According to DFT (r2SCAN), the (10-10) surface of Li3LaAs2 [P-3m1] (7.5 Å film) has a valence band maximum below the vacuum level of 3.85 eV.
At the hybrid DFT (HSE06) level, the (110) surface of Mg3BN3 [P4/mmm] (6.5 Å film) shows a valence band maximum below the vacuum level of 4.45 eV.
According to HSEsol, a freestanding sheet of hafnium(IV) sulfide (HfS₂) [R-3m] (layer number N = 1) has a valence band maximum below the vacuum level of 7.00 eV.
According to DFT (r2SCAN), a (110) film of Mg2Sc2MnS6 (about 10 Å thick (on the ordered crystal's own axes), with O for the outermost S) has a valence band maximum below the vacuum level of 4.21 eV.
At the hybrid DFT (HSE06) level, a slab cut parallel to the (110) plane of iron tetraphosphide (FeP₄) (ca. 9 Å thick, outermost phosphorus exchanged for arsenic) shows a valence band maximum below the vacuum level of 5.49 eV.
According to DFT (r2SCAN), a (010)-oriented surface of Hg₂Cd₃Se₂Te₃ [Cm] (d_slab = 6.7 Å) has a valence band maximum below the vacuum level of 5.49 eV.
At the r2SCAN+D3(BJ)-ATM level, a (010)-oriented surface of InCuSrSe₃ [P2₁/m] (d_slab = 10.1 Å) shows a valence band maximum below the vacuum level of 5.09 eV.
At the sX-LDA level, a (001)-oriented surface of CdRb₂F₄ [I4/mmm] (d_slab = 6.9 Å) shows a valence band maximum below the vacuum level of 7.63 eV.
At the optB86b-vdW level, a (100)-oriented surface of Pb₆MgS₇ [C2/m] (d_slab = 12.9 Å) shows a valence band maximum below the vacuum level of 4.71 eV.
According to DFT-LDA, a freestanding sheet of SnGeSb₄Te₈ [C2/m] (layer number N = 1) has a valence band maximum below the vacuum level of 4.75 eV.
According to MVS, a freestanding sheet of Sn₂TiS₆ [R-3] (layer number N = 1) has a valence band maximum below the vacuum level of 7.34 eV.
According to r2SCAN+rVV10, a sheet of Mo2VSe6 [Cm] (1 layer) has a valence band maximum below the vacuum level of 5.60 eV.
According to HSE06+D3, a freestanding sheet of Ga₃In₃S₂Te₄ [Cm] (2-layer stack) has a valence band maximum below the vacuum level of 5.71 eV.
At the PBEsol+D3(BJ) level, a freestanding sheet of Sn₃S₄Se₂ [C2/m] (2-layer stack) shows a valence band maximum below the vacuum level of 6.15 eV.
According to DFT (PBEsol), a (010)-oriented surface of Pb₂MgSSe₂ [Imm2] (d_slab = 8.8 Å) has a valence band maximum below the vacuum level of 4.24 eV.
According to HSE12, a (11-20)-oriented surface of AlScN₂ [P3m1] (d_slab = 5.0 Å) has a valence band maximum below the vacuum level of 5.09 eV.
According to hybrid DFT (HSE06), a neutral O vacancy (next to 1 Ge and 2 Pd) in a sheet of Pd2GeO6 (27-atom cell) (remark: doubtful) has a valence band maximum below the vacuum level of 8.14 eV.
At the HSE12s level, a (001)-oriented surface of SnCaF₆ [Fm-3m] (d_slab = 12.7 Å) shows a valence band maximum below the vacuum level of 11.46 eV.
At the HSEsol level, a freestanding sheet of BiSbSTe₂ shows a valence band maximum below the vacuum level of 5.68 eV.
According to MS-B86bl, a (110)-oriented surface of Mg₂SeTe [I-42d] (d_slab = 4.4 Å) has a valence band maximum below the vacuum level of 6.17 eV.
At the hybrid DFT (HSE06) level, the (110) surface of WVO4 [I41md] (4.7 Å film) shows a valence band maximum below the vacuum level of 5.99 eV.
According to DFT (PBEsol), a (100)-oriented surface of Ba₄AsBr₅ [Immm] (d_slab = 4.9 Å) has a valence band maximum below the vacuum level of 3.78 eV.
According to SCAN+rVV10, a (010)-oriented surface of KRbC₂ [Pnma] (d_slab = 11.4 Å) has a valence band maximum below the vacuum level of 3.66 eV.
According to v2-sregTM, a (100)-oriented surface of In₂BPAs₂ [Imm2] (d_slab = 7.6 Å) has a valence band maximum below the vacuum level of 4.48 eV.